Computed values

crystal & symmetry & theory & result & experiment \\
\hline
Cu2SnS3 & Cc & DFT (r2SCAN) & centroid of the phonon DOS 188 1/cm; equivalent Debye temperature for the first phonon frequency moment 361 K; largest phonon band gap 74 1/cm; ZPE 35.0 meV per atom; c$_{v}$ at 298 K 0.402 kJ/(kg K) & Cu2SnS3 (phase not stated): Debye temperature 214 K \\
SrCu2O3 & Cmmm & DFT (r2SCAN) & average phonon frequency of the Sr atoms 140 1/cm; average phonon frequency of the Cu atoms 220 1/cm; average phonon frequency of the O atoms 381 1/cm & - \\
magnesium zirconium nitride (MgZrN$_{2}$) & I4$_{1}$/amd & DFT (r2SCAN) & average phonon frequency of the Mg atoms 289 1/cm; average phonon frequency of the Zr atoms 211 1/cm; average phonon frequency of the N atoms 482 1/cm & - \\
zinc tin arsenide (ZnSnAs$_{2}$) & R3m & r2SCAN+rVV10 & centroid of the phonon DOS 154 1/cm; equivalent Debye temperature for the first phonon frequency moment 296 K; largest phonon band gap 0 1/cm; ZPE 28.7 meV per atom; c$_{v}$ at 298 K 0.283 kJ/(kg K) & ZnSnAs2 (I-42d): Debye temperature 270 K (from elastic constants) \\
calcium nitride (CaN) & C2/m & DFT (r2SCAN) & average phonon frequency of the Ca atoms 216 1/cm; average phonon frequency of the N atoms 418 1/cm & - \\
KNaCuSi4O10 & P-1 & DFT (r2SCAN) & average phonon frequency of the K atoms 123 1/cm; average phonon frequency of the Na atoms 162 1/cm; average phonon frequency of the Cu atoms 202 1/cm; average phonon frequency of the Si atoms 599 1/cm; average phonon frequency of the O atoms 511 1/cm & - \\
TiRuRhGa intermetallic & F-43m & DFT (r2SCAN) & centroid of the phonon DOS 202 1/cm; equivalent Debye temperature for the first phonon frequency moment 387 K; largest phonon band gap 0 1/cm; ZPE 37.5 meV per atom; c$_{v}$ at 298 K 0.286 kJ/(kg K) & - \\
gallium molybdenum oxide (Ga$_{2}$MoO$_{6}$) & P4$_{2}$/mnm & DFT (r2SCAN) & average phonon frequency of the Ga atoms 213 1/cm; average phonon frequency of the Mo atoms 254 1/cm; average phonon frequency of the O atoms 458 1/cm & - \\
β-Li$_{5}$AlO$_{4}$ & - & DFT (r2SCAN) & average phonon frequency of the Li atoms 440 1/cm; average phonon frequency of the Al atoms 492 1/cm; average phonon frequency of the O atoms 436 1/cm & - \\
copper cadmium indium selenide (Cu$_{2}$CdIn$_{2}$Se$_{5}$) & Cm & r2SCAN+rVV10 & average phonon frequency of the Cu atoms 116 1/cm; average phonon frequency of the Cd atoms 99 1/cm; average phonon frequency of the In atoms 122 1/cm; average phonon frequency of the Se atoms 154 1/cm & - \\
Rb3AsSe4 & Pnma & r2SCAN+rVV10 & average phonon frequency of the Rb atoms 70 1/cm; average phonon frequency of the As atoms 216 1/cm; average phonon frequency of the Se atoms 117 1/cm & - \\
barium thulium oxide (Ba$_{3}$Tm$_{4}$O$_{9}$) & R32 & DFT (r2SCAN) & average phonon frequency of the Ba atoms 92 1/cm; average phonon frequency of the Tm atoms 150 1/cm; average phonon frequency of the O atoms 356 1/cm & - \\
BaMnH9 & P63/mmc & DFT (r2SCAN) & average phonon frequency of the Ba atoms 77 1/cm; average phonon frequency of the Mn atoms 291 1/cm; average phonon frequency of the H atoms 1111 1/cm & - \\
B6 Ba7 Ge1 O18 & R-3 & DFT (r2SCAN) & average phonon frequency of the Ba atoms 101 1/cm; average phonon frequency of the Ge atoms 264 1/cm; average phonon frequency of the B atoms 879 1/cm; average phonon frequency of the O atoms 456 1/cm & - \\
Cu1 In1 S1 Se1 & Cc & DFT (r2SCAN) & average phonon frequency of the Cu atoms 111 1/cm; average phonon frequency of the In atoms 122 1/cm; average phonon frequency of the Se atoms 155 1/cm; average phonon frequency of the S atoms 262 1/cm & - \\
rutile NiF$_{2}$ & - & r2SCAN+U & average phonon frequency of the Ni atoms 238 1/cm; average phonon frequency of the F atoms 319 1/cm & - \\
sodium oxide (Na$_{2}$O) & Fm-3m & DFT (r2SCAN) & average phonon frequency of the Na atoms 211 1/cm; average phonon frequency of the O atoms 307 1/cm & - \\
Bi2 O10 Se3 & C2/c & DFT (r2SCAN) & average phonon frequency of the Bi atoms 94 1/cm; average phonon frequency of the Se atoms 280 1/cm; average phonon frequency of the O atoms 412 1/cm & - \\
B1 F4 H3 O1 & P-1 & r2SCAN+rVV10 & average phonon frequency of the H atoms 1668 1/cm; average phonon frequency of the B atoms 902 1/cm; average phonon frequency of the O atoms 477 1/cm; average phonon frequency of the F atoms 355 1/cm & - \\
Ba4 In2 S5 Se2 & P4/mbm & r2SCAN+rVV10 & average phonon frequency of the Ba atoms 86 1/cm; average phonon frequency of the In atoms 131 1/cm; average phonon frequency of the Se atoms 124 1/cm; average phonon frequency of the S atoms 206 1/cm & - \\
SrScIrO6 & P312 & DFT (r2SCAN) & average phonon frequency of the Sr atoms 119 1/cm; average phonon frequency of the Sc atoms 237 1/cm; average phonon frequency of the Ir atoms 191 1/cm; average phonon frequency of the O atoms 417 1/cm & - \\
holmium manganese telluride (Ho$_{6}$MnTe$_{2}$) & P-62m & r2SCAN+rVV10 & average phonon frequency of the Ho atoms 91 1/cm; average phonon frequency of the Mn atoms 156 1/cm; average phonon frequency of the Te atoms 104 1/cm & - \\
silver platinum oxide (Ag$_{2}$Pt$_{3}$O$_{8}$) & C2/m & DFT (r2SCAN) & average phonon frequency of the Ag atoms 94 1/cm; average phonon frequency of the Pt atoms 195 1/cm; average phonon frequency of the O atoms 466 1/cm & - \\
As2 Cu1 Sb1 & I-42d & r2SCAN+rVV10 & average phonon frequency of the Cu atoms 149 1/cm; average phonon frequency of the Sb atoms 130 1/cm; average phonon frequency of the As atoms 162 1/cm & - \\
copper indium gallium selenide (Cu$_{2}$InGaSe$_{4}$) & I-42m & DFT (r2SCAN) & average phonon frequency of the Cu atoms 117 1/cm; average phonon frequency of the In atoms 121 1/cm; average phonon frequency of the Ga atoms 170 1/cm; average phonon frequency of the Se atoms 159 1/cm & - \\
Sr2PdSn2O8 & C2/m & DFT (r2SCAN) & average phonon frequency of the Sr atoms 143 1/cm; average phonon frequency of the Pd atoms 274 1/cm; average phonon frequency of the Sn atoms 206 1/cm; average phonon frequency of the O atoms 441 1/cm & - \\
Bi1 Cd1 Cl1 S2 & Pnma & DFT (r2SCAN) & average phonon frequency of the Bi atoms 76 1/cm; average phonon frequency of the Cd atoms 92 1/cm; average phonon frequency of the S atoms 227 1/cm; average phonon frequency of the Cl atoms 139 1/cm & - \\
C$_{4}$H$_{4}$BrN$_{2}$NaO$_{3}$ & C2/c & r2SCAN+rVV10 & average phonon frequency of the Na atoms 183 1/cm; average phonon frequency of the C atoms 941 1/cm; average phonon frequency of the O atoms 504 1/cm; average phonon frequency of the N atoms 748 1/cm; average phonon frequency of the H atoms 1665 1/cm; average phonon frequency of the Br atoms 83 1/cm & - \\
Ba3CaIr2O9 & P-3m1 & DFT (r2SCAN) & average phonon frequency of the Ba atoms 98 1/cm; average phonon frequency of the Ca atoms 268 1/cm; average phonon frequency of the Ir atoms 196 1/cm; average phonon frequency of the O atoms 386 1/cm & - \\
platinum indium arsenide (Pt$_{8}$In$_{2}$As) & P4/mmm & DFT (r2SCAN) & average phonon frequency of the Pt atoms 106 1/cm; average phonon frequency of the In atoms 136 1/cm; average phonon frequency of the As atoms 191 1/cm & - \\
magnesium rhodium iridium oxide (MgRh$_{2}$IrO$_{6}$) & R3 & DFT (r2SCAN) & average phonon frequency of the Mg atoms 328 1/cm; average phonon frequency of the Rh atoms 244 1/cm; average phonon frequency of the Ir atoms 196 1/cm; average phonon frequency of the O atoms 496 1/cm & - \\
vanadium cobalt arsenide (V$_{4}$Co$_{5}$As$_{5}$) & I-4 & DFT (r2SCAN) & average phonon frequency of the V atoms 265 1/cm; average phonon frequency of the Co atoms 254 1/cm; average phonon frequency of the As atoms 205 1/cm & - \\